Relaxed structures from a DFT study of these cases:
- Ti on Ga's site with added H near the interface of amorphous Al2O3 on β-Ga2O3(-201)
- Ti on Ga's site near the interface of amorphous Al2O3 on β-Ga2O3(-201)

They can include metastable forms and reference structures, such as a clean host or a free molecule. Learned potentials proposed many of the starting structures, and made any amorphous part.

A periodic cell (Al48Ga59HO162Ti, charge -4), relaxed in r2SCAN:
271
Lattice="10.5862 0 0 0.3246 10.5813 0 0 0 25.3893" pbc="T T T"
Al 0.476 9.915 0.035
Ga 5.979 8.67 0.125
Ga 3.701 6.624 0.235
Ga 7.842 0.135 0.418
Ga 9.888 2.23 0.354
Ga 1.704 4.209 0.464
O 3.407 4.819 0.776
O 5.475 6.926 0.75
O 1.002 2.626 1.049
O 0.423 5.501 1.039
O 7.635 9.052 0.992
O 6.217 4 1.132
O 8.405 6.12 1.135
O 4.782 9.943 1.067
O 9.604 0.455 1.155
O 6.668 1.426 1.221
O 3.9 1.886 1.216
O 2.617 7.688 1.246
O 10.508 8.491 1.283
O 1.861 10.413 1.288
O 8.801 3.377 1.353
Ga 6.473 5.869 2.018
Ga 4.362 3.739 2.079
Ga 2.095 1.576 2.229
Ga 8.703 8.01 2.194
Ga 3.227 9.252 2.174
Ga 1.057 7.175 2.251
Ga 5.077 0.771 2.43
Ga 7.282 2.88 2.482
Ga 9.385 4.942 2.485
Ga 10.857 10.094 2.637
O 2.773 3.191 3.118
O 4.953 5.292 3.098
O 7.134 7.348 3.135
O 9.91 6.708 3.246
O 3.33 0.364 3.285
O 5.519 2.502 3.318
O 7.666 4.62 3.335
O 2.107 6.002 3.383
O 4.318 8.162 3.386
O 1.514 8.819 3.394
O 9.27 9.438 3.438
O 0.643 1.059 3.474
O 10.548 3.89 3.514
O 6.483 10.224 3.485
O 8.352 1.732 3.563
Ga 3.809 6.473 3.972
Ga 1.682 4.336 4.063
Ga 6.007 8.507 4.052
Ga 7.806 0.082 4.186
Ga 10.025 2.247 4.162
Ga 3.205 0.523 5.163
Ga 5.385 2.638 5.2
Ga 7.544 4.755 5.206
Ga 9.761 6.861 5.154
Ga 1.401 8.94 5.258
O 4.921 0.936 5.703
O 7.102 3.043 5.719
O 9.27 5.158 5.661
O 0.882 7.249 5.691
O 3.099 9.419 5.72
O 4.234 3.839 5.929
O 1.505 4.453 5.907
O 3.687 6.604 5.86
O 5.887 8.703 5.926
O 7.704 0.242 6.022
O 2.072 1.709 5.977
O 9.876 2.362 6.004
O 6.426 5.963 5.962
O 8.617 8.046 5.961
O 10.807 10.143 6.006
Ga 1.911 6.21 6.949
Ga 4.122 8.343 6.943
Ga 0.518 1.125 7.008
Ga 8.098 2.014 7.045
Ga 2.685 3.271 6.999
Ga 10.273 4.112 6.964
Ga 4.853 5.377 6.971
Ga 7.101 7.454 7.03
Ga 9.252 9.55 7.033
Ga 6.268 10.466 6.996
O 0.312 5.635 7.864
O 2.516 7.807 7.898
O 9.325 0.756 8.033
O 6.539 1.435 8.029
O 0.92 2.886 8.006
O 8.73 3.555 8.023
O 3.114 5.026 7.981
O 5.296 7.116 7.987
O 7.47 9.215 8.028
O 4.717 9.894 7.981
O 1.55 0.062 8.239
O 3.732 2.196 8.215
O 5.957 4.287 8.153
O 8.18 6.421 8.275
O 10.273 8.487 8.27
Ga 3.251 0.51 8.771
Ga 5.405 2.669 8.809
Ga 7.6 4.78 8.837
Ga 1.381 8.95 8.784
Ga 9.954 6.778 8.956
Ga 9.211 0.899 9.885
Ga 0.821 3.082 9.864
Ga 2.966 5.434 9.92
Ga 5.086 7.187 9.862
Ga 7.333 9.32 9.89
O 1.12 6.491 10.202
O 2.486 3.616 10.413
O 4.89 5.428 10.368
O 0.312 1.383 10.452
O 6.77 7.686 10.49
O 9.015 9.815 10.483
O 3.119 0.703 10.625
O 10.16 4.203 10.641
O 4.059 8.522 10.597
O 1.257 9.101 10.646
O 8.029 2.079 10.668
O 5.285 2.735 10.678
O 7.491 4.862 10.716
O 6.187 10.553 10.651
O 9.422 7.035 10.756
Ti 2.487 7.552 11.407
Ga 1.375 0.248 11.623
Ga 6.457 1.503 11.643
Ga 3.499 2.481 11.623
H 2.564 5.82 11.63
Ga 8.643 3.628 11.664
Ga 5.707 4.508 11.749
Ga 10.715 5.76 11.69
Ga 7.816 6.647 11.739
Ga 10.068 8.704 11.688
Ga 4.612 10.009 11.655
O 1.98 1.834 12.642
O 4.727 1.188 12.736
O 4.114 3.969 12.727
O 2.904 9.684 12.663
O 10.714 10.254 12.675
O 6.908 3.283 12.773
O 9.06 5.385 12.825
O 6.327 6.054 12.808
O 0.621 7.462 12.782
O 8.514 8.173 12.777
O 7.495 0.48 12.9
O 9.671 2.576 12.888
O 1.156 4.699 12.927
O 5.677 8.955 12.899
O 3.484 7.02 13.114
Ga 9.219 0.879 13.343
Ga 2.899 5.249 13.322
Ga 0.799 2.993 13.385
Ga 7.361 9.378 13.432
Ga 5.199 7.307 13.517
Al 2.79 9.715 14.4
Al 4.654 1.208 14.511
Al 6.872 3.37 14.547
Al 9.124 5.482 14.612
Al 0.535 7.636 14.565
O 4.433 10.158 14.992
O 6.276 1.76 15.051
O 8.518 3.867 15.138
O 1.294 0.22 15.17
O 9.077 0.975 15.202
O 0.72 2.883 15.231
O 5.66 4.525 15.238
O 2.832 5.044 15.19
O 10.742 5.991 15.163
O 2.126 8.243 15.159
O 7.257 9.497 15.292
O 3.515 2.3 15.369
O 8.011 6.664 15.37
O 5.342 7.376 15.384
O 9.98 8.749 15.413
Al 6.426 6.054 15.936
Al 1.858 1.7 15.995
Al 4.027 3.922 16.034
Al 7.31 0.656 16.115
Al 9.646 2.712 16.213
Al 5.564 9.057 16.188
Al 10.503 10.346 16.165
Al 1.364 5.171 16.402
Al 8.458 8.291 16.43
Al 2.332 8.312 16.94
O 5.646 0.118 17.106
O 0.094 1.357 17.141
O 7.983 2.221 17.118
O 10.499 4.167 17.187
O 8.731 10.19 17.247
O 3.933 9.045 17.282
O 2.672 4.208 17.399
O 6.906 5.25 17.43
O 1.523 6.781 17.354
O 6.767 8.092 17.371
O 1.029 9.438 17.473
O 2.592 1.037 17.555
O 5.098 3.488 17.66
O 9.319 7.189 17.719
Al 4.079 0.14 17.917
Al 6.965 3.398 18.095
Al 1.067 0.415 18.288
Al 8.204 5.952 18.368
Al 3.824 4.116 18.695
Al 0.341 7.43 18.682
Al 7.814 0.564 18.795
Al 10.231 4.114 18.911
O 8.476 4.262 18.983
Al 6.643 8.293 19.126
O 6.629 1.917 19.19
O 4.186 5.562 19.639
O 10.726 5.749 19.556
O 2.108 7.901 19.637
O 4.354 0.449 19.667
O 7.49 6.82 19.732
O 4.931 8.348 19.701
O 7.56 9.657 19.708
O 9.168 0.7 19.868
O 0.477 2.88 19.854
O 10.304 8.588 19.92
O 1.182 0.165 19.957
O 3.486 2.95 19.985
Al 3.622 7.177 20.095
Al 5.208 2.069 20.272
Al 1.947 3.075 20.821
Al 4.418 9.715 20.795
Al 10.543 1.275 20.901
Al 1.235 9.094 20.861
Al 9.064 9.62 20.864
O 5.816 3.72 20.957
Al 5.034 5.297 21.332
Al 0.338 5.827 21.305
Al 7.996 6.506 21.404
O 1.675 4.663 21.665
O 9.246 5.242 21.815
O 4.105 6.862 21.775
O 2.927 9.428 21.767
O 1.587 1.822 21.947
O 8.651 8.044 21.929
O 10.609 10.242 21.906
O 5.392 1.472 21.96
O 0.903 7.339 21.992
O 5.584 9.311 22.044
O 6.414 6.233 22.07
O 9.512 2.212 22.213
O 7.833 0 22.284
Al 6.176 0.071 22.73
O 4.291 4.398 22.746
Al 5.615 3.127 22.764
Al 5.493 7.649 22.823
Al 8.901 3.731 22.884
Al 9.269 0.648 23.22
Al 2.654 4.747 23.182
O 7.204 3.689 23.467
Al 3.113 9.409 23.565
Al 1.751 1.708 23.681
Al 0.988 7.362 23.735
Al 8.638 8.27 23.693
O 6.927 7.952 23.973
O 3.076 0.529 24.084
O 2.074 3.389 24.139
O 4.291 8.18 24.148
O 2.202 6.134 24.174
O 9.875 7.022 24.224
O 1.531 8.95 24.238
O 0.25 1.006 24.331
O 5.294 2.402 24.392
O 9.772 4.152 24.364
O 9.43 9.714 24.373
O 6.216 10.488 24.469
O 8.28 1.648 24.637
Al 4.517 0.948 25.151
Al 6.843 2.864 25.157
Al 9.602 5.633 25.293

A periodic cell (Al48Ga59HO162Ti, charge -3, net moment 1 μB), relaxed in r2SCAN:
271
Lattice="10.5862 0 0 0.3246 10.5813 0 0 0 25.3893" pbc="T T T"
Al 0.471 9.915 0.032
Ga 5.974 8.67 0.12
Ga 3.691 6.63 0.227
Ga 9.884 2.231 0.35
Ga 7.836 0.136 0.415
Ga 1.7 4.21 0.46
O 3.398 4.826 0.785
O 5.464 6.925 0.751
O 0.419 5.5 1.042
O 7.625 9.055 0.996
O 0.995 2.634 1.056
O 6.211 4.003 1.135
O 8.401 6.12 1.134
O 4.774 9.942 1.07
O 9.598 0.454 1.158
O 6.662 1.427 1.225
O 3.891 1.89 1.218
O 2.61 7.685 1.249
O 10.502 8.486 1.283
O 1.854 10.412 1.291
O 8.8 3.375 1.359
Ga 6.465 5.866 2.012
Ga 4.352 3.742 2.081
Ga 2.086 1.579 2.229
Ga 1.051 7.173 2.246
Ga 8.698 8.008 2.182
Ga 3.219 9.254 2.167
Ga 5.068 0.775 2.423
Ga 7.275 2.881 2.479
Ga 9.383 4.935 2.476
Ga 10.85 10.094 2.633
O 2.765 3.195 3.128
O 4.946 5.293 3.101
O 7.127 7.346 3.127
O 9.905 6.703 3.24
O 3.321 0.363 3.283
O 5.51 2.505 3.318
O 7.665 4.62 3.333
O 2.092 6.006 3.397
O 4.301 8.162 3.389
O 1.502 8.814 3.394
O 9.261 9.433 3.433
O 0.637 1.059 3.473
O 10.538 3.897 3.529
O 6.471 10.23 3.48
O 8.344 1.738 3.566
Ga 3.799 6.472 3.973
Ga 5.996 8.511 4.025
Ga 1.673 4.339 4.074
Ga 7.799 0.083 4.169
Ga 10.019 2.246 4.159
Ga 9.757 6.861 5.135
Ga 3.191 0.516 5.157
Ga 5.37 2.638 5.195
Ga 7.544 4.753 5.197
Ga 1.385 8.936 5.252
O 4.901 0.939 5.707
O 7.082 3.051 5.726
O 9.261 5.171 5.686
O 0.864 7.252 5.722
O 3.078 9.416 5.732
O 4.21 3.831 5.938
O 1.488 4.461 5.929
O 6.4 5.954 5.931
O 3.667 6.596 5.869
O 8.613 8.043 5.949
O 5.87 8.706 5.903
O 7.692 0.245 6.005
O 2.058 1.7 5.978
O 9.869 2.364 6.001
O 10.791 10.147 5.985
Ga 4.101 8.341 6.939
Ga 0.507 1.108 7.005
Ga 8.095 2.008 7.023
Ga 2.669 3.252 6.996
Ga 10.274 4.114 6.97
Ga 4.84 5.369 6.956
Ga 1.895 6.214 6.974
Ga 7.064 7.465 6.962
Ga 9.242 9.562 7.008
Ga 6.255 10.466 6.982
O 0.305 5.635 7.938
O 2.537 7.778 7.947
O 9.317 0.757 8.02
O 6.537 1.427 8.021
O 0.912 2.878 8.008
O 8.726 3.546 8.017
O 3.093 5.02 8.012
O 5.297 7.116 7.961
O 7.466 9.218 8.003
O 4.714 9.877 7.992
O 1.531 0.032 8.246
O 3.708 2.183 8.225
O 5.914 4.287 8.169
O 8.097 6.41 8.229
O 10.271 8.498 8.253
Ga 3.231 0.491 8.769
Ga 5.391 2.642 8.795
Ga 7.578 4.747 8.808
Ga 9.812 6.811 8.836
Ga 1.387 8.914 8.822
Ga 5.207 7.225 9.819
Ga 9.199 0.908 9.872
Ga 0.784 3.045 9.861
Ga 2.899 5.255 9.921
Ga 7.35 9.366 9.86
O 4.726 5.528 10.32
O 1.465 6.438 10.286
O 2.462 3.522 10.448
O 6.865 7.694 10.45
O 0.302 1.36 10.452
O 9.031 9.817 10.464
O 3.121 0.641 10.635
O 8.023 2.098 10.65
O 10.159 4.216 10.619
O 4.056 8.382 10.649
O 6.181 10.563 10.634
O 5.277 2.765 10.668
O 7.44 4.882 10.685
O 9.561 6.994 10.697
O 1.246 9.091 10.678
Ga 1.367 0.253 11.639
Ga 6.461 1.521 11.647
Ga 0.199 5.751 11.636
Ga 4.625 9.964 11.629
Ga 3.521 2.437 11.674
Ga 8.633 3.647 11.663
Ga 5.672 4.534 11.687
H 2.93 5.884 11.693
Ga 7.868 6.639 11.724
Ti 2.481 7.676 11.697
Ga 10.084 8.725 11.681
O 4.731 1.182 12.731
O 1.984 1.816 12.66
O 6.915 3.298 12.748
O 4.147 3.963 12.723
O 6.291 6.079 12.717
O 8.53 8.171 12.724
O 2.899 9.644 12.675
O 10.716 10.265 12.684
O 9.064 5.397 12.79
O 0.622 7.475 12.809
O 7.516 0.48 12.874
O 9.695 2.593 12.862
O 1.207 4.712 12.875
O 5.707 8.951 12.873
Ga 9.229 0.906 13.347
Ga 2.945 5.27 13.326
O 3.462 7.107 13.348
Ga 0.818 3.018 13.383
Ga 7.389 9.38 13.426
Ga 5.225 7.318 13.539
Al 2.794 9.706 14.43
Al 4.663 1.201 14.517
Al 6.873 3.377 14.527
Al 9.128 5.485 14.592
Al 0.526 7.641 14.601
O 6.286 1.763 15.027
O 4.445 10.146 14.979
O 8.525 3.871 15.106
O 10.745 5.981 15.149
O 1.301 0.236 15.165
O 9.084 0.987 15.199
O 0.727 2.903 15.223
O 5.669 4.533 15.225
O 2.833 5.021 15.185
O 2.092 8.269 15.207
O 8.016 6.667 15.347
O 7.267 9.504 15.282
O 3.524 2.296 15.366
O 5.379 7.382 15.396
O 9.966 8.761 15.418
Al 6.444 6.049 15.938
Al 1.859 1.713 15.996
Al 4.035 3.918 16.037
Al 7.314 0.674 16.116
Al 9.645 2.726 16.208
Al 5.574 9.063 16.195
Al 10.509 10.357 16.168
Al 1.366 5.164 16.403
Al 8.456 8.304 16.44
Al 2.327 8.319 16.98
O 5.644 0.133 17.09
O 0.1 1.375 17.134
O 7.981 2.245 17.095
O 10.493 4.172 17.185
O 3.938 9.054 17.286
O 8.726 10.208 17.25
O 2.671 4.203 17.4
O 6.919 5.252 17.429
O 1.513 6.778 17.357
O 6.778 8.111 17.378
O 1.023 9.457 17.481
O 2.594 1.048 17.556
O 5.101 3.498 17.653
O 9.316 7.191 17.718
Al 4.081 0.15 17.917
Al 6.97 3.401 18.092
Al 1.067 0.434 18.292
Al 8.213 5.948 18.376
Al 3.825 4.116 18.695
Al 0.332 7.422 18.686
Al 7.811 0.555 18.808
Al 10.23 4.107 18.91
O 8.477 4.257 18.989
Al 6.646 8.289 19.134
O 6.632 1.916 19.182
O 4.186 5.561 19.642
O 10.718 5.745 19.558
O 2.114 7.907 19.625
O 4.361 0.448 19.667
O 7.494 6.816 19.736
O 4.934 8.344 19.707
O 7.56 9.653 19.719
O 9.169 0.698 19.874
O 0.48 2.876 19.852
O 10.306 8.584 19.924
O 1.183 0.17 19.96
O 3.491 2.948 19.984
Al 3.623 7.176 20.098
Al 5.213 2.068 20.272
Al 1.951 3.072 20.818
Al 4.419 9.714 20.794
Al 10.543 1.274 20.904
Al 1.238 9.098 20.855
Al 9.067 9.615 20.87
O 5.819 3.719 20.96
Al 5.035 5.295 21.332
Al 0.336 5.82 21.306
Al 7.996 6.501 21.407
O 1.675 4.658 21.667
O 9.247 5.238 21.824
O 4.101 6.859 21.78
O 2.926 9.425 21.766
O 8.652 8.039 21.932
O 10.61 10.239 21.911
O 5.396 1.471 21.963
O 1.588 1.823 21.95
O 0.909 7.33 21.992
O 6.413 6.231 22.073
O 5.575 9.311 22.054
O 9.512 2.209 22.219
O 8.157 10.573 22.293
Al 6.174 0.069 22.733
O 4.292 4.397 22.749
Al 5.616 3.127 22.763
Al 5.49 7.645 22.823
Al 8.9 3.728 22.888
Al 9.269 0.646 23.219
Al 2.654 4.746 23.179
O 7.203 3.691 23.473
Al 3.111 9.407 23.562
Al 1.749 1.709 23.681
Al 0.989 7.362 23.732
Al 8.636 8.27 23.692
O 6.925 7.951 23.977
O 3.071 0.527 24.087
O 2.071 3.392 24.144
O 2.207 6.134 24.182
O 9.877 7.022 24.225
O 4.284 8.17 24.156
O 1.53 8.948 24.241
O 0.248 1.008 24.337
O 5.289 2.403 24.395
O 9.772 4.145 24.372
O 9.427 9.713 24.379
O 6.213 10.488 24.475
O 8.276 1.65 24.643
Al 4.511 0.952 25.148
Al 6.838 2.865 25.154
Al 9.6 5.634 25.29

A periodic cell (Al48Ga59HO162Ti, charge +2), relaxed in r2SCAN:
271
Lattice="10.5862 0 0 0.3246 10.5813 0 0 0 25.3893" pbc="T T T"
Al 0.46 9.936 0.018
Ga 5.973 8.677 0.123
Ga 3.681 6.656 0.205
Ga 9.88 2.258 0.338
Ga 7.827 0.141 0.411
Ga 1.69 4.235 0.432
O 3.375 4.858 0.83
O 5.446 6.942 0.795
O 0.982 2.679 1.096
O 0.396 5.515 1.076
O 7.599 9.079 1.051
O 4.765 9.947 1.105
O 9.589 0.47 1.18
O 3.882 1.91 1.236
O 6.209 4.016 1.16
O 8.387 6.132 1.162
O 6.653 1.426 1.271
O 2.615 7.684 1.284
O 10.485 8.49 1.308
O 1.849 10.43 1.31
O 8.823 3.378 1.421
Ga 6.461 5.879 2.011
Ga 4.343 3.757 2.076
Ga 3.215 9.274 2.146
Ga 2.081 1.599 2.219
Ga 1.038 7.178 2.221
Ga 8.692 8.019 2.176
Ga 5.075 0.785 2.402
Ga 7.273 2.892 2.47
Ga 9.388 4.941 2.465
Ga 10.841 10.111 2.614
O 4.947 5.3 3.137
O 2.774 3.2 3.177
O 7.127 7.35 3.167
O 3.319 0.381 3.291
O 5.508 2.518 3.333
O 9.896 6.712 3.255
O 7.673 4.632 3.358
O 2.063 6.038 3.44
O 4.278 8.196 3.431
O 1.491 8.829 3.393
O 0.634 1.067 3.498
O 9.268 9.438 3.468
O 6.444 10.259 3.529
O 8.316 1.773 3.619
O 10.517 3.939 3.59
Ga 3.784 6.494 3.926
Ga 5.987 8.53 3.996
Ga 7.795 0.097 4.136
Ga 10.011 2.263 4.126
Ga 1.663 4.355 4.053
Ga 3.189 0.524 5.131
Ga 9.754 6.891 5.108
Ga 5.382 2.64 5.176
Ga 7.57 4.768 5.191
Ga 1.379 8.961 5.213
O 4.876 0.967 5.744
O 7.059 3.101 5.784
O 9.26 5.229 5.754
O 0.836 7.301 5.761
O 3.049 9.45 5.773
O 1.503 4.497 5.936
O 3.67 6.605 5.861
O 8.607 8.056 5.946
O 5.853 8.703 5.901
O 7.679 0.263 5.99
O 2.066 1.72 5.96
O 9.87 2.4 5.99
O 4.238 3.829 5.958
O 6.425 5.953 5.966
O 10.804 10.159 6.001
Ga 4.863 5.375 6.914
Ga 1.907 6.234 6.917
Ga 7.064 7.49 6.939
Ga 4.104 8.349 6.903
Ga 0.498 1.154 6.952
Ga 8.108 2.029 6.993
Ga 2.685 3.243 6.951
Ga 10.296 4.153 6.969
Ga 9.217 9.599 6.954
Ga 6.247 10.48 6.958
O 9.315 0.783 7.992
O 6.554 1.438 8.018
O 0.924 2.918 7.984
O 8.741 3.57 8.024
O 3.122 5.032 7.977
O 0.375 5.661 8.03
O 5.27 7.116 7.973
O 2.537 7.773 7.966
O 7.446 9.229 7.981
O 4.718 9.869 8.009
O 1.535 0.111 8.222
O 3.713 2.207 8.242
O 8.074 6.441 8.248
O 10.231 8.539 8.223
O 5.855 4.364 8.289
Ga 1.356 8.995 8.622
Ga 3.247 0.508 8.749
Ga 5.414 2.645 8.773
Ga 7.582 4.759 8.787
Ga 9.782 6.848 8.775
Ga 9.182 0.928 9.83
Ga 0.776 3.065 9.824
Ga 2.983 5.123 9.798
Ga 5.194 7.262 9.795
Ga 7.326 9.382 9.824
O 0.291 1.384 10.397
O 2.475 3.489 10.422
O 6.842 7.706 10.441
O 9.013 9.828 10.402
O 1.243 9.106 10.545
O 3.101 0.614 10.635
O 8.029 2.121 10.623
O 10.214 4.257 10.631
O 4.585 5.68 10.591
O 6.164 10.573 10.613
O 5.296 2.782 10.657
O 7.468 4.899 10.675
O 1.87 6.366 10.673
O 9.7 7.015 10.67
O 3.966 8.397 10.651
Ti 2.345 7.965 11.531
Ga 1.334 0.365 11.625
Ga 6.493 1.52 11.642
Ga 3.541 2.412 11.648
Ga 8.67 3.644 11.651
Ga 5.759 4.473 11.723
Ga 0.215 5.75 11.713
Ga 7.889 6.63 11.7
Ga 10.003 8.77 11.651
Ga 4.652 10.029 11.671
H 4.02 6.279 11.88
O 1.993 1.835 12.642
O 10.706 10.29 12.58
O 4.726 1.163 12.711
O 6.951 3.288 12.749
O 4.153 3.933 12.671
O 6.343 6.051 12.705
O 3.618 6.686 12.75
O 8.515 8.173 12.674
O 2.853 9.579 12.67
O 7.53 0.438 12.818
O 9.721 2.572 12.815
O 1.314 4.688 12.836
O 9.131 5.436 12.772
O 0.757 7.574 12.78
O 5.679 8.896 12.826
Ga 9.221 0.9 13.359
Ga 0.806 3.01 13.406
Ga 7.365 9.368 13.437
Ga 2.97 5.031 13.524
Ga 5.272 7.267 13.54
Al 4.663 1.227 14.533
Al 2.787 9.754 14.459
Al 6.896 3.393 14.567
Al 9.132 5.519 14.612
Al 0.574 7.659 14.632
O 4.45 10.161 14.918
O 6.295 1.767 14.983
O 1.289 0.283 15.115
O 8.562 3.891 15.059
O 0.194 5.984 15.093
O 9.082 0.986 15.18
O 0.749 2.96 15.224
O 5.674 4.554 15.222
O 2.194 8.234 15.152
O 3.521 2.342 15.344
O 2.908 5.104 15.296
O 7.992 6.696 15.308
O 5.302 7.372 15.347
O 7.248 9.495 15.262
O 9.984 8.77 15.39
Al 1.848 1.738 16.021
Al 6.439 6.09 15.986
Al 7.292 0.701 16.135
Al 4.081 3.905 16.137
Al 9.635 2.762 16.227
Al 5.553 9.078 16.194
Al 10.485 10.373 16.188
Al 1.349 5.165 16.475
Al 8.458 8.305 16.45
O 5.628 0.152 17.047
O 7.959 2.291 17.03
Al 2.341 8.324 16.997
O 0.107 1.401 17.112
O 10.471 4.194 17.194
O 8.713 10.213 17.235
O 1.485 6.797 17.329
O 6.734 8.072 17.338
O 3.949 9.072 17.254
O 2.651 4.176 17.43
O 6.951 5.24 17.42
O 1.044 9.493 17.429
O 2.602 1.055 17.543
O 5.096 3.518 17.675
O 9.307 7.188 17.701
Al 4.087 0.163 17.934
Al 6.982 3.398 18.116
Al 1.07 0.454 18.297
Al 8.237 5.924 18.395
Al 3.807 4.11 18.742
Al 0.325 7.406 18.708
Al 7.791 0.511 18.854
Al 10.224 4.084 18.936
O 8.473 4.227 19.002
Al 6.62 8.246 19.13
O 6.629 1.893 19.16
O 10.696 5.734 19.558
O 2.102 7.9 19.592
O 4.372 0.438 19.673
O 4.17 5.561 19.659
O 7.488 6.79 19.732
O 4.916 8.333 19.71
O 7.545 9.608 19.712
O 0.482 2.847 19.847
O 9.157 0.673 19.888
O 10.3 8.576 19.921
O 1.176 0.158 19.957
O 3.488 2.923 20.002
Al 3.6 7.17 20.123
Al 5.22 2.056 20.286
Al 1.945 3.05 20.829
Al 4.414 9.705 20.803
Al 10.536 1.258 20.915
Al 1.233 9.093 20.853
Al 9.061 9.584 20.884
O 5.817 3.712 20.956
Al 5.031 5.291 21.34
Al 0.327 5.807 21.313
Al 7.988 6.481 21.412
O 1.664 4.644 21.668
O 9.245 5.225 21.843
O 4.085 6.851 21.804
O 2.913 9.407 21.765
O 8.649 8.02 21.932
O 10.603 10.224 21.925
O 5.404 1.465 21.978
O 1.572 1.804 21.959
O 0.915 7.315 21.992
O 6.405 6.229 22.082
O 5.544 9.306 22.09
O 9.499 2.198 22.235
O 8.146 10.54 22.315
Al 6.163 0.058 22.75
Al 5.611 3.127 22.761
O 4.29 4.393 22.758
Al 5.483 7.631 22.832
Al 8.895 3.722 22.899
Al 9.259 0.639 23.216
Al 2.651 4.747 23.169
O 7.195 3.698 23.487
Al 3.103 9.397 23.558
Al 1.74 1.707 23.682
Al 0.981 7.361 23.729
Al 8.626 8.28 23.682
O 6.918 7.952 24
O 3.057 0.518 24.102
O 2.064 3.394 24.153
O 2.19 6.117 24.217
O 9.869 7.03 24.238
O 4.266 8.144 24.194
O 1.524 8.942 24.262
O 0.236 1.02 24.362
O 5.272 2.414 24.409
O 9.755 4.129 24.418
O 9.407 9.722 24.408
O 6.206 10.492 24.509
O 8.257 1.669 24.679
Al 4.49 0.968 25.138
Al 6.821 2.879 25.138
Al 9.581 5.649 25.293
